Compound & Symmetry & Method & Remark & Mean electron mass [electron masses] \\
\hline
MgSr$_{5}$N$_{2}$Sb$_{2}$ & I4/mmm, tetragonal & HSE06 hybrid DFT & - & 0.14 \\
Na2MoO2Te2 & C2/c & HSE06 hybrid DFT & - & 2.21 \\
Al$_{3}$PAs$_{2}$ & Imm2, orthorhombic & PBEsol+D3(BJ) & doubtful & 0.31 \\
Rh$_{4}$TiHf$_{3}$As$_{4}$ & P$\bar{4}$3m, cubic & r2SCAN+rVV10 & - & 0.49 \\
Sc$_{2}$SeS$_{2}$ & Pm, monoclinic & DFT (PBEsol) & - & 0.69 \\
BiCa$_{2}$LiO & P4/mmm, tetragonal & DFT (PBEsol) & doubtful: the gap is so narrow that the bands may be inverted & 0.08 \\
HfSnSiGeO$_{7}$ & P1, triclinic & r2SCAN meta-GGA & - & 1.30 \\
MgCd3S2Te2 & P3m1 & HSE06 hybrid DFT & - & 0.16 \\
Rb$_{3}$ClBr$_{2}$ & P$\bar{3}$m1, trigonal & r2SCAN meta-GGA & - & 0.40 \\
ZnHg$_{2}$Cd$_{3}$S$_{6}$ & P3m1, trigonal & MS0 & - & 0.10 \\
RhNbSi & F$\bar{4}$3m, cubic & DFT (PBEsol) & - & 0.17 \\
B$_{4}$PAs$_{2}$Sb & Pmm2, orthorhombic & HSE06 hybrid DFT & - & 0.29 \\
Cu2ZnI2Cl2 & Cmm2 & MS-B86bl & - & 0.30 \\
AuAg$_{3}$Te$_{2}$ & R32, rhombohedral & DFT (PBEsol) & doubtful & 0.25 \\
CrTiSi3C5 & P3m1 & r2SCAN meta-GGA & - & 0.66 \\
triclinic InAsSSe3 & P1 & optB88-vdW & - & 0.77 \\